Computed values

N_O near the a-Al2O3/a-In3GaZn2O8 interface, distance to interface 1 = 6.9 Å, in a-In3GaZn2O8, nearest neighbors 1 × Ga, 1 × In, 2 × Zn by TASK (remark: one site in one model; a metastable level in HSE06; the glass itself may hold the carrier; the same calculation in HSE06 missed its lab check) -> defect level (0/-1) above EV of a-In3GaZn2O8 0.21 eV